[r2SCAN+rVV10] clean Co(0001), surface Co atom (bonded to 9 Co, and to O of the adsorbate; 0.1 Å above the adsorbate-free surface's top heavy atom) beside intact adsorbed H2O2, adsorbed at an areal density of 1.19/nm² (remark: at best metastable, as a reacted form is lower): min. Co-Co bond distance = 2.47 angstrom, maximum Co–Co bond length = 2.49 angstrom, bond length between surface Co and adsorbate O = 2.11 angstrom